First-principles data

Si4TaW (Cmmm, #65), (100) face, 4.6 Å film
functional: DFT-LDA
workfunction: 4.69 eV

rutile O2V, (100) face, 9.1 Å film
functional: DFT-LDA
workfunction: 6.00 eV
expt.: O2V (P21/c): work function = 4.81 eV

GeNiPdSi (P2_1/m, #11), (001) face, 12.0 Å film
functional: DFT (PBEsol)
workfunction: 4.62 eV

MoW2 (Cmmm, #65), (010) face, 9.5 Å film
functional: r2SCAN meta-GGA
workfunction: 3.96 eV

AlSb (I-4m2, #119), (100) face, 10.9 Å film
functional: DFT (PBEsol)
workfunction: 4.32 eV
expt.: AlSb (zincblende, F-43m): work function = 4.86 eV

C49 Si2Zr, (001) face, 9.2 Å film
functional: DFT-LDA
workfunction: 4.54 eV
expt.: Si2Zr (Cmcm): work function = 3.95 eV

Ir3V (Pm-3m, #221), (111) face, 8.8 Å film
functional: rev-vdW-DF2
workfunction: 5.61 eV

CoNi2Si6 (Immm), (100) surface, 3.8 Å film
functional: r2SCAN meta-GGA
workfunction: 4.68 eV

AuCu3Sn4 (P-3m1, #164), (10-10) face, 3.6 Å film
functional: r2SCAN meta-GGA
workfunction: 4.46 eV

MnP-type NiSi (Pnma, #62), (001) face, 8.3 Å film
functional: DFT (PBE)
workfunction: 4.52 eV
expt.: NiSi (Pnma): work function = 4.82 eV

marcasite FeTe2 (Pnnm, #58), (010) face, 12.3 Å film
functional: DFT (PBEsol)
workfunction: 4.80 eV

PdS6WZr (Cm, #8), 2D sheet, 1 layer
functional: WC
remark: doubtful
workfunction: 6.02 eV